Fe2Co4NiPd3 [P1] was studied in DFT-r2SCAN, where its total magnetic moment per atom equals 1.5 μ_B/atom. Within PBEsol+DMFT, CaCoF4 (001) [I41/a] (5.5 Å film) is found to have a largest screened d-shell local moment in the paramagnetic phase of 2.933 μB and a largest instantaneous d-shell magnetic moment of 2.945 μB.